Calculated properties

MoW4Nb2Ta in R-3m, rhombohedral by MACE-MPA-0 (machine-learned potential) -> volume 16.8 Å³ per atom